Relaxed structures from a DFT study of C on Si's site near the interface of SiO2 on the polar faces of 4H-SiC

They can include metastable forms and reference structures, such as a clean host or a free molecule. Learned potentials proposed many of the starting structures, and made any amorphous part.

A periodic cell (C92H8O63Si119), relaxed in r2SCAN:
282
Lattice="11.0972 0 0 -0.4268 11.089 0 -0.8096 0.6209 25.9901" pbc="T T T"
C 4.062 4.654 0.491
C 4.938 1.654 0.64
C 3.178 7.649 0.624
C 7.977 1.086 0.709
C 0.931 5.328 0.696
C 6.164 6.882 0.683
C 8.291 9.051 0.682
C 2.32 10.584 0.74
C 10.854 0.149 0.753
C 1.891 2.413 0.754
C 10.03 3.072 0.842
C 7.039 3.915 0.766
C 9.23 6.061 0.76
C 0.19 8.32 0.796
C 5.308 9.838 0.768
Si 2.743 5.874 1.133
Si 3.632 2.918 1.226
Si 7.043 10.35 1.242
Si 6.604 2.199 1.334
Si 5.741 5.152 1.281
Si 7.877 7.329 1.297
Si 4.886 8.105 1.322
Si 1.902 8.844 1.334
Si 4.037 11.063 1.349
Si 1.464 0.688 1.368
Si 0.613 3.608 1.392
Si 8.748 4.336 1.377
Si -0.22 6.617 1.425
Si 9.992 9.532 1.361
Si 9.638 1.386 1.497
C 2.747 5.856 3.102
C 6.601 2.168 3.223
C 3.626 2.915 3.155
C 5.732 5.128 3.182
C 7.891 7.327 3.195
C 4.885 8.087 3.204
C 1.911 8.824 3.223
C 10.006 9.541 3.245
C 7.042 10.33 3.17
C 4.039 11.052 3.229
C 1.474 0.686 3.25
C 9.605 1.402 3.33
C 0.629 3.629 3.265
C 8.74 4.38 3.251
C -0.214 6.59 3.276
Si 6.177 0.444 3.847
Si 3.19 1.194 3.848
Si 5.315 3.402 3.832
Si 2.348 4.142 3.817
Si 7.443 5.612 3.84
Si 4.449 6.355 3.806
Si 1.502 7.088 3.839
Si 6.603 8.583 3.81
Si 0.215 1.911 3.915
Si 8.303 2.65 3.88
Si 10.45 4.862 3.884
Si 9.588 7.821 3.871
Si 3.613 9.323 3.855
Si 0.624 10.044 3.871
Si 8.73 10.766 3.89
C 6.174 0.428 5.743
C 5.316 3.392 5.735
C 2.348 4.138 5.73
C 7.444 5.609 5.734
C 4.454 6.354 5.715
C 1.497 7.085 5.738
C 6.596 8.575 5.717
C 3.187 1.184 5.753
C 0.204 1.909 5.79
C 8.3 2.645 5.762
C 10.445 4.862 5.763
C 9.587 7.819 5.757
C 3.611 9.315 5.751
C 0.625 10.041 5.767
C 8.726 10.765 5.772
Si 1.485 0.68 6.4
Si 9.581 1.407 6.381
Si 6.589 2.148 6.371
Si 3.616 2.904 6.382
Si 0.643 3.64 6.377
Si 8.729 4.374 6.367
Si 5.731 5.123 6.353
Si 2.765 5.856 6.377
Si -0.214 6.59 6.365
Si 7.868 7.339 6.354
Si 4.889 8.077 6.359
Si 1.911 8.809 6.383
Si 10.013 9.543 6.393
Si 7.018 10.287 6.387
Si 4.04 11.037 6.384
C 8.731 4.366 8.245
C 5.727 5.12 8.239
C -0.212 6.591 8.243
C 7.863 7.341 8.233
C 1.48 0.678 8.29
C 9.577 1.4 8.255
C 6.582 2.135 8.257
C 3.614 2.893 8.284
C 0.645 3.636 8.257
C 2.76 5.85 8.277
C 4.888 8.072 8.259
C 1.908 8.806 8.276
C 10.012 9.544 8.279
C 7.014 10.287 8.281
C 4.035 11.029 8.284
Si 6.992 3.866 8.837
Si 9.162 6.122 8.827
Si 7.874 0.925 8.915
Si 4.883 1.659 8.939
Si 1.91 2.409 8.926
Si 10.039 3.115 8.851
Si 4.034 4.616 8.918
Si 1.053 5.354 8.911
Si 6.164 6.839 8.887
Si 3.189 7.574 8.915
Si 0.198 8.309 8.901
Si 8.296 9.054 8.902
Si 5.308 9.791 8.921
Si 2.332 10.531 8.916
Si -0.664 11.274 8.909
C 10.048 3.099 10.714
C 6.981 3.852 10.69
C 9.159 6.123 10.677
C 7.875 0.926 10.828
C 1.905 2.412 10.835
C 4.035 4.611 10.828
C 1.049 5.346 10.822
C 6.162 6.833 10.787
C 3.19 7.571 10.824
C 0.191 8.299 10.793
C 8.292 9.049 10.799
C 5.306 9.787 10.829
C 2.324 10.528 10.807
C -0.67 11.278 10.803
C 4.877 1.653 10.871
Si 8.729 4.358 11.11
Si 1.469 0.677 11.419
Si 5.768 5.095 11.397
Si -0.261 6.564 11.402
Si 7.878 7.302 11.394
Si 1.894 8.802 11.425
Si 10.01 9.546 11.402
Si 7.017 10.282 11.447
Si 9.584 1.428 11.46
Si 6.603 2.166 11.457
Si 3.597 2.901 11.509
Si 0.6 3.624 11.463
Si 2.761 5.846 11.461
Si 4.898 8.063 11.471
Si 4.017 11 11.488
C 8.733 4.338 12.835
C 1.47 0.674 13.279
C 5.809 5.079 13.28
C -0.291 6.532 13.305
C 7.894 7.27 13.292
C 1.872 8.794 13.302
C 10.009 9.557 13.273
C 7.014 10.278 13.338
C 9.578 1.45 13.443
C 6.614 2.174 13.392
C 0.558 3.622 13.419
C 2.777 5.856 13.369
C 4.912 8.053 13.418
C 4.011 10.978 13.414
C 3.576 2.914 13.477
Si 7.63 5.437 13.81
Si 8.35 2.878 13.894
Si 10.19 4.791 13.863
Si 4.548 6.295 13.937
Si 1.414 7.07 13.906
Si 9.59 7.813 13.856
Si 0.609 10.04 13.896
Si 8.722 10.774 13.945
Si 6.161 0.425 13.974
Si 3.152 1.14 13.989
Si 0.219 1.869 14.009
Si 5.342 3.409 13.974
Si 6.656 8.524 13.975
Si 3.548 9.212 14.048
Si 2.24 4.191 14.051
C 8.713 4.406 15.162
H 1.25 7.144 15.352
O 9.533 7.94 15.488
O 0.653 10.195 15.545
O 6.042 0.426 15.59
O 2.935 1.005 15.624
O 5.506 3.618 15.607
O 4.782 6.156 15.568
O 6.982 8.556 15.61
O 8.727 10.51 15.579
O 0.417 1.645 15.672
O 1.982 4.466 15.668
O 3.311 8.932 15.668
Si 8.481 8.997 16.146
H 8.693 4.447 16.248
Si 1.506 0.52 16.253
Si 5.175 4.904 16.536
H 10.376 1.738 17.08
Si 2.385 5.113 17.107
O 2.426 6.728 17.101
Si 3.054 8.227 17.125
Si 6.198 0.729 17.155
O 7.42 1.767 17.33
O 3.867 4.552 17.42
O 6.264 5.27 17.668
O 8.752 8.925 17.714
O 4.857 1.431 17.755
O 4.511 8.165 17.808
O 9.994 1.494 17.935
O 6.06 10.382 17.866
O 1.16 11.447 17.86
O 2.052 9.066 18.084
O 1.48 4.558 18.329
Si 8.591 2.111 18.392
O 8.708 3.73 18.55
Si 5.565 9.045 18.644
O 8.94 6.434 18.708
Si 8.373 7.94 18.937
O 6.76 8.028 19.028
Si 1.445 10.273 18.98
Si 4.537 2.198 19.152
O 2.976 2.589 19.294
Si 5.871 5.02 19.264
O 5.477 3.463 19.413
Si 8.691 5.037 19.511
Si 1.852 3.683 19.658
H 4.818 5.911 19.739
O 8.162 1.371 19.769
O 0.084 9.912 19.776
O 4.865 9.54 20.002
O 0.498 2.96 20.18
O 7.213 5.207 20.152
O 2.504 10.644 20.168
O 4.958 1.148 20.299
O 9.008 8.526 20.287
O 9.781 4.818 20.679
Si 4.051 10.748 20.677
O 2.379 4.649 20.881
Si 10.054 9.587 20.897
Si 8.657 1.095 21.276
Si -0.534 3.538 21.306
O 9.234 10.91 21.345
O 9.505 2.405 21.728
O 0.904 6.606 21.85
O 7.328 0.884 22.195
Si 1.596 5.18 22.208
O -0.414 8.861 22.213
O 4.482 10.662 22.237
O 0.41 4.094 22.516
Si 0.092 7.504 22.921
Si 5.602 11.51 23.064
O 2.507 5.471 23.517
O 9.912 6.602 23.467
O 5.24 1.578 23.837
O 1.126 7.851 24.122
O 4.149 3.715 24.225
O 9.803 2.167 24.339
O 8.945 4.709 24.277
O 5.064 6.024 24.286
O 3.936 8.225 24.265
O 6.716 8.245 24.3
O 2.31 10.105 24.294
O 8.682 10.486 24.319
O 6.13 10.634 24.302
O -0.019 11.325 24.315
O 2.646 1.59 24.352
Si 3.683 5.183 24.597
C 9.627 5.936 24.632
Si 4.092 2.218 24.747
Si 5.323 7.54 24.806
Si 2.429 8.567 24.768
Si 7.328 9.704 24.824
Si 10.046 0.64 24.876
Si 1.484 11.344 24.884
Si 8.863 3.267 25.095
O 7.498 2.235 25.314
O -0.219 5.645 25.261
O 8.751 6.793 25.305
H 0.994 3.05 25.649
H 6.261 4.523 25.662
H -0.641 8.891 25.691
H 4.457 10.464 25.665

A periodic cell (C92H8O63Si119, charge +2), relaxed in r2SCAN:
282
Lattice="11.0972 0 0 -0.4268 11.089 0 -0.8096 0.6209 25.9901" pbc="T T T"
O 1.728 5.442 0.038
C 4.179 4.656 0.497
C 4.943 1.667 0.632
C 3.237 7.712 0.608
C 10.864 0.163 0.734
C 7.959 1.073 0.722
C 1.907 2.431 0.738
C 9.202 6.049 0.747
C 6.181 6.9 0.67
C 8.307 9.069 0.673
C 2.33 10.594 0.72
C 9.989 3.055 0.797
C 7.066 3.904 0.761
C 0.209 8.325 0.783
C 5.329 9.869 0.758
C 0.767 5.258 0.871
Si 3.038 5.965 1.136
Si 3.658 2.932 1.235
Si 5.814 5.158 1.298
Si 7.864 7.369 1.299
Si 4.933 8.155 1.327
Si 1.924 8.864 1.338
Si 7.049 10.356 1.259
Si 4.046 11.079 1.349
Si 1.481 0.69 1.366
Si 6.597 2.197 1.351
Si 0.56 3.486 1.419
Si 8.742 4.319 1.389
Si 10.003 9.552 1.362
Si 9.624 1.358 1.501
Si -0.275 6.691 1.479
C 2.752 5.865 3.049
C 3.636 2.924 3.147
C 1.481 0.696 3.24
C 6.604 2.176 3.225
C 8.746 4.388 3.243
C 5.752 5.139 3.182
C 7.901 7.339 3.186
C 4.898 8.103 3.197
C 1.92 8.835 3.211
C 10.014 9.555 3.238
C 7.049 10.339 3.171
C 4.045 11.061 3.222
C 9.609 1.411 3.322
C 0.62 3.627 3.265
C -0.232 6.606 3.298
Si 5.324 3.411 3.845
Si 2.357 4.141 3.806
Si 4.477 6.372 3.812
Si 1.509 7.108 3.834
Si 6.611 8.597 3.825
Si 6.18 0.452 3.859
Si 3.199 1.201 3.856
Si 0.217 1.901 3.933
Si 8.304 2.654 3.892
Si 10.444 4.867 3.903
Si 7.454 5.626 3.856
Si 9.58 7.849 3.898
Si 3.623 9.336 3.863
Si 0.632 10.054 3.878
Si 8.734 10.774 3.902
C 6.179 0.436 5.742
C 3.193 1.193 5.748
C 5.322 3.401 5.733
C 2.35 4.148 5.709
C 7.453 5.62 5.734
C 4.457 6.362 5.704
C 1.503 7.091 5.721
C 6.603 8.582 5.717
C 3.617 9.324 5.746
C 0.209 1.915 5.79
C 8.305 2.654 5.76
C 10.449 4.87 5.763
C 9.59 7.833 5.764
C 0.631 10.05 5.762
C 8.732 10.775 5.771
Si 1.493 0.686 6.41
Si 9.584 1.415 6.394
Si 6.593 2.155 6.382
Si 3.621 2.912 6.387
Si 0.649 3.648 6.385
Si 8.733 4.381 6.38
Si 5.738 5.129 6.361
Si 2.769 5.862 6.38
Si -0.209 6.6 6.373
Si 7.872 7.348 6.371
Si 4.893 8.088 6.368
Si 1.917 8.818 6.388
Si 10.019 9.556 6.407
Si 7.023 10.296 6.399
Si 4.046 11.046 6.394
C 8.736 4.374 8.245
C 5.731 5.129 8.236
C -0.206 6.598 8.24
C 7.867 7.348 8.235
C 1.485 0.686 8.289
C 9.582 1.407 8.256
C 6.586 2.142 8.255
C 3.618 2.902 8.278
C 0.651 3.644 8.253
C 2.765 5.857 8.269
C 4.893 8.078 8.256
C 1.913 8.811 8.27
C 10.017 9.552 8.28
C 7.019 10.294 8.281
C 4.04 11.036 8.281
Si 6.996 3.873 8.844
Si 9.168 6.129 8.834
Si 7.878 0.932 8.924
Si 4.887 1.667 8.946
Si 1.915 2.415 8.933
Si 10.044 3.122 8.859
Si 4.038 4.623 8.923
Si 1.059 5.361 8.917
Si 6.168 6.846 8.896
Si 3.194 7.58 8.92
Si 0.203 8.316 8.908
Si 8.301 9.062 8.912
Si 5.313 9.798 8.928
Si 2.337 10.537 8.922
Si -0.659 11.282 8.918
C 10.053 3.105 10.714
C 6.986 3.859 10.69
C 9.164 6.129 10.677
C 7.88 0.932 10.828
C 1.909 2.418 10.834
C 4.039 4.617 10.826
C 1.054 5.352 10.821
C 6.167 6.839 10.787
C 3.195 7.576 10.821
C 0.195 8.305 10.791
C 8.297 9.055 10.799
C 5.31 9.793 10.828
C 2.328 10.533 10.805
C -0.666 11.285 10.804
C 4.881 1.659 10.869
Si 8.733 4.364 11.115
Si 1.474 0.683 11.425
Si 5.772 5.101 11.403
Si -0.255 6.57 11.407
Si 7.883 7.308 11.4
Si 1.898 8.807 11.429
Si 10.014 9.552 11.408
Si 9.588 1.435 11.467
Si 6.607 2.173 11.462
Si 3.602 2.907 11.514
Si 0.605 3.63 11.469
Si 2.766 5.852 11.467
Si 4.902 8.068 11.477
Si 7.021 10.288 11.453
Si 4.021 11.006 11.492
C 8.737 4.342 12.838
C 1.474 0.679 13.281
C 5.813 5.083 13.281
C -0.286 6.537 13.304
C 7.899 7.275 13.293
C 1.876 8.798 13.3
C 10.013 9.562 13.273
C 7.019 10.283 13.338
C 9.582 1.455 13.443
C 6.618 2.179 13.392
C 0.563 3.627 13.421
C 2.782 5.86 13.371
C 4.916 8.057 13.419
C 4.014 10.983 13.413
C 3.581 2.918 13.477
Si 7.635 5.442 13.814
Si 8.354 2.883 13.897
Si 10.194 4.797 13.866
Si 4.553 6.299 13.942
Si 1.418 7.075 13.908
Si 9.595 7.817 13.858
Si 0.614 10.043 13.898
Si 8.727 10.779 13.947
Si 6.165 0.429 13.974
Si 3.156 1.144 13.993
Si 0.223 1.873 14.013
Si 5.346 3.413 13.977
Si 6.66 8.529 13.978
Si 3.551 9.216 14.048
Si 2.246 4.193 14.054
C 8.718 4.412 15.163
H 1.252 7.147 15.354
O 9.54 7.945 15.488
O 0.656 10.195 15.546
O 6.044 0.428 15.588
O 2.938 1.008 15.628
O 5.511 3.618 15.61
O 4.789 6.157 15.573
O 6.988 8.562 15.611
O 8.733 10.518 15.581
O 0.418 1.646 15.676
O 1.992 4.461 15.672
O 3.308 8.936 15.665
Si 8.488 9.004 16.144
H 8.698 4.453 16.25
Si 1.508 0.52 16.253
Si 5.183 4.905 16.539
H 10.39 1.716 17.091
Si 2.394 5.112 17.107
O 2.425 6.726 17.099
Si 3.051 8.225 17.117
Si 6.208 0.728 17.151
O 7.43 1.77 17.323
O 3.877 4.555 17.43
O 6.275 5.261 17.675
O 8.762 8.928 17.714
O 4.872 1.43 17.762
O 4.508 8.165 17.799
O 10.005 1.484 17.949
O 6.072 10.382 17.864
O 1.151 11.442 17.864
O 2.048 9.057 18.085
O 1.493 4.561 18.339
Si 8.599 2.107 18.383
O 8.729 3.723 18.563
Si 5.568 9.039 18.625
O 8.955 6.431 18.713
Si 8.367 7.933 18.918
O 6.757 8.012 19.01
Si 1.446 10.266 18.972
Si 4.553 2.195 19.157
O 2.987 2.575 19.301
Si 5.878 5.019 19.267
O 5.481 3.464 19.437
Si 8.697 5.035 19.509
Si 1.869 3.672 19.648
H 4.83 5.915 19.748
O 8.158 1.373 19.765
O 0.095 9.892 19.8
O 4.875 9.531 19.993
O 0.513 2.958 20.187
O 7.223 5.205 20.16
O 2.503 10.636 20.166
O 4.965 1.142 20.31
O 8.982 8.523 20.284
O 9.78 4.823 20.701
Si 4.053 10.737 20.654
O 2.396 4.628 20.897
Si 10.025 9.59 20.87
Si 8.653 1.099 21.262
Si -0.529 3.531 21.293
O 9.23 10.912 21.354
O 9.508 2.404 21.733
O 0.91 6.58 21.863
O 7.335 0.888 22.206
Si 1.615 5.144 22.213
O -0.494 8.832 22.227
O 4.477 10.64 22.226
O 0.404 4.089 22.534
Si 0.128 7.527 22.879
Si 5.593 11.494 23.031
O 9.959 6.426 23.449
O 2.512 5.457 23.541
O 5.236 1.551 23.833
O 1.112 7.876 24.109
O 4.214 3.724 24.222
O 8.752 4.722 24.239
O 3.949 8.232 24.242
O 9.757 2.192 24.32
C 9.184 5.948 24.345
O 5.107 6.043 24.262
O 6.768 8.23 24.307
O 2.303 10.125 24.265
O 8.69 10.498 24.311
O 6.119 10.61 24.279
O -0.014 11.373 24.293
O 2.647 1.627 24.35
Si 3.735 5.189 24.577
Si 4.11 2.224 24.735
Si 2.447 8.595 24.737
Si 5.34 7.56 24.788
Si 7.333 9.725 24.812
Si 10.049 0.655 24.854
Si 1.491 11.373 24.862
Si 8.761 3.197 25.093
O 7.432 2.199 25.309
O 8.816 6.786 25.262
H 1.008 3.055 25.633
H 6.259 4.517 25.656
H -0.631 8.892 25.68
H 4.485 10.491 25.655

A periodic cell (C92H8O63Si119, charge +1, net moment 1 μB), relaxed in r2SCAN:
282
Lattice="11.0972 0 0 -0.4268 11.089 0 -0.8096 0.6209 25.9901" pbc="T T T"
C 4.065 4.631 0.501
C 4.937 1.631 0.64
C 3.197 7.635 0.62
C 10.865 0.107 0.748
C 1.893 2.386 0.731
C 10 3.029 0.711
C 7.04 3.873 0.75
C 0.963 5.351 0.75
C 6.18 6.846 0.698
C 8.29 9.03 0.7
C 7.958 0.981 0.77
C 9.263 6.06 0.785
C 0.204 8.293 0.814
C 5.317 9.807 0.793
C 2.327 10.568 0.754
Si 3.632 2.894 1.227
Si 2.785 5.867 1.165
Si 6.6 2.16 1.342
Si 0.586 3.565 1.312
Si 8.755 4.291 1.319
Si 5.751 5.113 1.284
Si 7.875 7.32 1.319
Si 4.903 8.078 1.339
Si 1.921 8.832 1.344
Si 7.035 10.295 1.315
Si 1.465 0.665 1.37
Si 9.993 9.51 1.378
Si 4.046 11.041 1.359
Si 9.64 1.349 1.472
Si -0.199 6.617 1.502
C 2.761 5.847 3.114
C 1.479 0.673 3.249
C 6.605 2.145 3.227
C 3.628 2.896 3.152
C 0.624 3.622 3.209
C 8.75 4.361 3.215
C 5.74 5.105 3.184
C 7.899 7.309 3.209
C 4.894 8.066 3.218
C 1.921 8.809 3.23
C 7.045 10.299 3.213
C 4.046 11.035 3.238
C 9.617 1.393 3.313
C -0.211 6.582 3.317
C 10.012 9.525 3.257
Si 5.318 3.383 3.836
Si 2.346 4.126 3.802
Si 7.453 5.587 3.836
Si 4.464 6.336 3.82
Si 6.607 8.559 3.84
Si 6.18 0.425 3.865
Si 3.194 1.178 3.852
Si 0.221 1.904 3.9
Si 8.31 2.637 3.869
Si 10.45 4.84 3.878
Si 1.517 7.08 3.86
Si 9.586 7.815 3.898
Si 3.623 9.307 3.867
Si 0.631 10.032 3.878
Si 8.738 10.755 3.898
C 5.321 3.379 5.735
C 2.348 4.126 5.717
C 7.454 5.594 5.732
C 4.463 6.34 5.723
C 1.505 7.076 5.748
C 6.603 8.559 5.735
C 6.179 0.416 5.754
C 3.194 1.173 5.753
C 0.211 1.904 5.778
C 8.306 2.636 5.754
C 10.451 4.848 5.756
C 9.592 7.811 5.772
C 3.62 9.303 5.759
C 0.632 10.032 5.771
C 8.735 10.759 5.775
Si 1.491 0.672 6.399
Si 9.59 1.401 6.38
Si 6.596 2.138 6.375
Si 3.62 2.893 6.381
Si 0.648 3.63 6.377
Si 8.736 4.361 6.368
Si 5.741 5.109 6.357
Si 2.772 5.842 6.381
Si -0.207 6.578 6.37
Si 7.874 7.323 6.367
Si 4.895 8.064 6.373
Si 1.919 8.801 6.393
Si 10.021 9.536 6.402
Si 7.026 10.277 6.396
Si 4.047 11.027 6.393
C 8.738 4.361 8.245
C 5.734 5.114 8.241
C -0.206 6.584 8.245
C 7.869 7.333 8.24
C 1.484 0.675 8.288
C 9.584 1.396 8.254
C 6.589 2.13 8.257
C 3.619 2.89 8.281
C 0.651 3.632 8.255
C 2.766 5.843 8.278
C 4.893 8.066 8.266
C 1.913 8.8 8.28
C 10.017 9.539 8.283
C 7.021 10.281 8.286
C 4.041 11.024 8.287
Si 7 3.86 8.842
Si 9.17 6.115 8.833
Si 7.882 0.92 8.919
Si 4.89 1.655 8.942
Si 1.917 2.404 8.927
Si 10.046 3.11 8.855
Si 4.041 4.611 8.921
Si 1.06 5.349 8.915
Si 6.171 6.832 8.896
Si 3.196 7.568 8.922
Si 0.205 8.303 8.906
Si 8.303 9.047 8.91
Si 5.316 9.786 8.927
Si 2.338 10.527 8.92
Si -0.657 11.27 8.912
C 10.054 3.099 10.716
C 6.987 3.852 10.692
C 9.165 6.123 10.681
C 7.881 0.926 10.829
C 1.911 2.414 10.832
C 4.041 4.613 10.828
C 1.055 5.347 10.824
C 6.169 6.833 10.791
C 3.196 7.571 10.826
C 0.196 8.299 10.795
C 8.298 9.049 10.803
C 5.312 9.788 10.831
C 2.329 10.529 10.806
C -0.666 11.279 10.803
C 4.883 1.655 10.87
Si 8.733 4.36 11.116
Si 1.473 0.681 11.42
Si 5.773 5.097 11.403
Si -0.256 6.566 11.41
Si 7.883 7.304 11.403
Si 1.897 8.805 11.43
Si 10.014 9.548 11.409
Si 9.588 1.431 11.465
Si 6.607 2.168 11.463
Si 3.602 2.906 11.511
Si 0.605 3.627 11.468
Si 2.766 5.848 11.467
Si 4.903 8.065 11.477
Si 7.021 10.284 11.454
Si 4.022 11.003 11.489
C 8.74 4.341 12.839
C 1.476 0.681 13.275
C 5.816 5.083 13.282
C -0.285 6.537 13.311
C 7.902 7.274 13.298
C 1.877 8.8 13.302
C 10.016 9.562 13.277
C 7.02 10.284 13.342
C 9.584 1.455 13.44
C 6.62 2.18 13.394
C 0.565 3.629 13.417
C 2.783 5.862 13.371
C 4.919 8.057 13.418
C 4.018 10.983 13.408
C 3.582 2.924 13.472
Si 7.636 5.441 13.818
Si 8.354 2.883 13.9
Si 10.195 4.797 13.87
Si 4.553 6.301 13.941
Si 1.42 7.078 13.912
Si 9.596 7.82 13.867
Si 0.617 10.05 13.9
Si 8.728 10.781 13.949
Si 6.165 0.432 13.981
Si 3.162 1.151 13.977
Si 0.224 1.878 14.007
Si 5.346 3.416 13.979
Si 6.661 8.531 13.982
Si 3.554 9.22 14.047
Si 2.244 4.199 14.06
C 8.719 4.41 15.166
H 1.258 7.153 15.358
O 9.538 7.953 15.497
O 0.667 10.218 15.545
O 6.036 0.444 15.594
O 2.953 1.031 15.608
O 5.507 3.626 15.61
O 4.784 6.162 15.569
O 6.987 8.569 15.614
O 8.734 10.524 15.58
O 0.424 1.667 15.666
O 1.977 4.484 15.674
O 3.319 8.943 15.66
Si 1.525 0.552 16.237
Si 8.485 9.014 16.153
H 8.698 4.451 16.253
Si 5.174 4.911 16.541
H 10.377 1.754 17.119
Si 2.383 5.13 17.116
O 2.433 6.747 17.106
Si 3.068 8.244 17.122
Si 6.196 0.758 17.159
O 7.419 1.801 17.319
O 3.863 4.558 17.419
O 6.259 5.282 17.673
O 8.752 8.957 17.721
O 4.856 1.459 17.763
O 4.53 8.18 17.792
O 1.207 11.51 17.838
O 6.064 10.412 17.869
O 9.982 1.516 17.968
O 2.072 9.105 18.067
O 1.481 4.588 18.346
Si 8.574 2.147 18.398
O 8.706 3.765 18.556
Si 5.565 9.072 18.639
O 8.933 6.472 18.71
Si 8.375 7.977 18.948
Si 1.458 10.323 18.941
O 6.765 8.072 19.052
Si 4.528 2.223 19.162
O 2.965 2.613 19.309
Si 5.86 5.044 19.27
O 5.466 3.487 19.428
Si 8.678 5.076 19.512
Si 1.843 3.707 19.674
H 4.803 5.938 19.733
O 0.044 10.006 19.651
O 8.109 1.421 19.772
O 4.833 9.559 19.98
O 0.484 3.006 20.211
O 7.201 5.243 20.153
O 2.476 10.661 20.175
O 4.938 1.167 20.307
O 9.035 8.568 20.291
O 9.773 4.883 20.681
Si 4.03 10.764 20.668
Si 10.061 9.696 20.807
O 2.376 4.662 20.91
Si 8.624 1.152 21.273
Si -0.568 3.594 21.316
O 9.222 10.978 21.311
O 9.47 2.463 21.715
O 0.923 6.645 21.816
O -0.257 9.036 22.085
O 7.317 0.9 22.215
Si 1.585 5.203 22.219
O 4.472 10.654 22.224
O 0.361 4.17 22.54
Si 0.262 7.717 22.796
Si 5.591 11.487 23.062
O 2.472 5.494 23.549
O 9.988 7.004 23.534
O 5.209 1.528 23.859
O 1.255 7.99 24.02
O 8.256 4.314 24.117
O 4.123 3.702 24.212
O 9.726 2.004 24.287
O 5.048 6.004 24.294
O 6.765 8.181 24.332
O 4.021 8.257 24.272
O 8.722 10.349 24.332
O 6.132 10.565 24.266
O 0.008 11.22 24.331
O 2.596 1.628 24.372
O 2.451 10.179 24.354
Si 3.671 5.169 24.6
Si 4.072 2.208 24.744
C 9.896 6.579 24.741
Si 5.359 7.502 24.819
Si 2.535 8.628 24.776
Si 7.325 9.663 24.831
Si 1.504 11.347 24.902
Si 9.631 11.623 24.867
Si 8.65 3.055 24.955
O -0.141 6.034 25.252
O 8.76 6.805 25.303
O 7.442 1.918 25.37
H 1.021 2.989 25.624
H 6.276 4.474 25.643
H -0.623 8.892 25.709
H 4.508 10.448 25.691
